{"formula": "hexagonal Fe2CoPd", "sg": "P-6m2", "case": "in the unit cell of Fe2CoNi", "xc": "DFT-PBEsol", "near-Fermi-level density of states (DOS, window half-width ≈ 0.2 eV) [states/eV per atom]": 1.474, "Fermi velocity averaged over the Fermi surface [10⁵ m/s]": 2.357, "near-E_F spin polarization [%]": 19.37, "maximum local spin moment [μ_B]": 2.195}
{"formula": "tetragonal Mg2TiVIr2Zn2", "sg": "P-4m2", "xc": "DFT-r2SCAN", "near-Fermi-level density of states (DOS, window half-width ≈ 0.2 eV) [states/eV per atom]": 0.662, "G_VRH [GPa]": 49.97, "Hill Young's modulus E_H [GPa]": 135.4, "elastic stiffness c11 [GPa]": 231.7, "elastic stiffness c12 [GPa]": 98.99, "elastic stiffness c13 [GPa]": 135.4}
{"formula": "cubic AgCuF3", "sg": "Pm-3m", "xc": "SCAN", "near-Fermi-level density of states (DOS, window half-width ≈ 0.2 eV) [states/eV per atom]": 0.329}
{"formula": "FeCoNi2B4", "sg": "Pm", "case": "-1.5% uniaxial strain along [100]", "xc": "DFT (LDA)", "near-Fermi-level density of states (DOS, window half-width ≈ 0.2 eV) [states/eV per atom]": 0.416}
{"formula": "cubic TiRu7", "sg": "Fm-3m", "case": "in the unit cell of TiCo7", "xc": "optB86b-vdW", "near-Fermi-level density of states (DOS, window half-width ≈ 0.2 eV) [states/eV per atom]": 0.795}
{"formula": "Ru2NiAl3", "sg": "P4/mmm", "case": "-0.8% uniaxial strain along [001]", "xc": "DFT-PBEsol", "near-Fermi-level density of states (DOS, window half-width ≈ 0.2 eV) [states/eV per atom]": 0.574, "E_strained − E_unstrained [meV/atom]": 0.804, "tension-positive uniaxial stress [GPa]": -2.056}
{"formula": "rhombohedral Ni2RhAl4", "sg": "R-3m", "xc": "DFT (LDA)", "near-Fermi-level density of states (DOS, window half-width ≈ 0.2 eV) [states/eV per atom]": 0.252}
{"formula": "AuAsSe", "sg": "P21/m", "xc": "WC", "near-Fermi-level density of states (DOS, window half-width ≈ 0.2 eV) [states/eV per atom]": 0.456}
{"formula": "MnFeCoNi", "sg": "R3m", "case": "+3% biaxial strain in the (0001) plane", "xc": "optPBE-vdW", "near-Fermi-level density of states (DOS, window half-width ≈ 0.2 eV) [states/eV per atom]": 1.415, "Fermi velocity averaged over the Fermi surface [10⁵ m/s]": 2.429, "near-E_F spin polarization [%]": -13.26, "maximum local spin moment [μ_B]": 2.299}
{"formula": "LaCoPtSi2", "sg": "P4/nmm", "case": "no spin", "xc": "DFT-PBEsol", "near-Fermi-level density of states (DOS, window half-width ≈ 0.2 eV) [states/eV per atom]": 0.704, "ΔE vs. the FM-initialized calculation [meV per Co atom]": 20.14}
{"formula": "orthorhombic W3Mo5", "sg": "Imm2", "xc": "DFT-r2SCAN", "near-Fermi-level density of states (DOS, window half-width ≈ 0.2 eV) [states/eV per atom]": 0.489}
{"formula": "tetragonal Nb5MoSn2", "sg": "P-4m2", "case": "under biaxial strain of -1% in the (001) plane", "xc": "SOGGA11", "near-Fermi-level density of states (DOS, window half-width ≈ 0.2 eV) [states/eV per atom]": 0.986, "E_strained − E_unstrained [meV/atom]": 3.565, "average in-plane stress (tensile positive) [GPa]": -2.860}
{"formula": "orthorhombic Al4NAs3", "sg": "Amm2", "xc": "DFT-r2SCAN", "near-Fermi-level density of states (DOS, window half-width ≈ 0.2 eV) [states/eV per atom]": 0.077}
{"formula": "orthorhombic TiPd3", "sg": "Pmmn", "case": "under biaxial strain of +3% in the (001) plane", "xc": "DFT-PBEsol", "remark": "doubtful: the average over energy may be far from the value at the Fermi level itself, and can even change the other way", "near-Fermi-level density of states (DOS, window half-width ≈ 0.2 eV) [states/eV per atom]": 0.521}
{"formula": "hexagonal Nb4Au3", "sg": "P6/mmm", "xc": "DFT-r2SCAN", "near-Fermi-level density of states (DOS, window half-width ≈ 0.2 eV) [states/eV per atom]": 0.904, "G_VRH [GPa]": 69.46, "Hill Young's modulus E_H [GPa]": 185.9, "elastic stiffness c11 [GPa]": 279.0, "elastic stiffness c12 [GPa]": 181.0, "elastic stiffness c13 [GPa]": 117.5}
{"formula": "monoclinic MoPtSe3Te", "sg": "Cm", "case": "at p = 1.5 GPa", "xc": "r2SCAN+rVV10", "near-Fermi-level density of states (DOS, window half-width ≈ 0.2 eV) [states/eV per atom]": 0.649}
{"formula": "TiOCl", "sg": "Pmmn", "case": "-2.25% uniaxial strain along [010]", "xc": "r2SCAN+D3(BJ)", "remark": "doubtful: the average over energy may be far from the value at the Fermi level itself, and can even change the other way", "near-Fermi-level density of states (DOS, window half-width ≈ 0.2 eV) [states/eV per atom]": 0.510}
{"formula": "rhombohedral Sc3VRu4", "sg": "R-3m", "xc": "rSCAN", "near-Fermi-level density of states (DOS, window half-width ≈ 0.2 eV) [states/eV per atom]": 0.522}
{"formula": "tetragonal Cr2Co3", "sg": "I4/mmm", "xc": "DFT-PBEsol", "near-Fermi-level density of states (DOS, window half-width ≈ 0.2 eV) [states/eV per atom]": 1.185}
{"formula": "monoclinic CuMn2Se4", "sg": "C2/m", "xc": "r2SCAN+rVV10", "near-Fermi-level density of states (DOS, window half-width ≈ 0.2 eV) [states/eV per atom]": 0.377, "near-E_F spin polarization [%]": 92.25, "maximum local spin moment [μ_B]": 3.885}
{"formula": "tetragonal Hf5Mn4Co", "sg": "P4/mmm", "case": "in the unit cell of Hf5Ru4Co", "xc": "BLYP", "near-Fermi-level density of states (DOS, window half-width ≈ 0.2 eV) [states/eV per atom]": 1.037, "near-E_F spin polarization [%]": -52.67, "maximum local spin moment [μ_B]": 0.906}
{"formula": "trigonal RuCu2Al3", "sg": "P-3m1", "xc": "DFT-PBEsol", "near-Fermi-level density of states (DOS, window half-width ≈ 0.2 eV) [states/eV per atom]": 0.308, "G_VRH [GPa]": 65.90, "Hill Young's modulus E_H [GPa]": 173.8, "elastic stiffness c11 [GPa]": 290.2, "elastic stiffness c12 [GPa]": 114.7, "elastic stiffness c13 [GPa]": 83.09}
{"formula": "orthorhombic LiMoPO", "sg": "Pmma", "case": "under biaxial strain of -1.2% in the (100) plane", "xc": "revTPSS", "near-Fermi-level density of states (DOS, window half-width ≈ 0.2 eV) [states/eV per atom]": 0.614}
{"formula": "trigonal BaFeRhO6", "sg": "P312", "xc": "DFT-PBEsol", "remark": "doubtful", "near-Fermi-level density of states (DOS, window half-width ≈ 0.2 eV) [states/eV per atom]": 0.251, "near-E_F spin polarization [%]": 47.66, "G_VRH [GPa]": 37.81, "Hill Young's modulus E_H [GPa]": 100.7, "elastic stiffness c11 [GPa]": 206.2, "elastic stiffness c12 [GPa]": 115.5}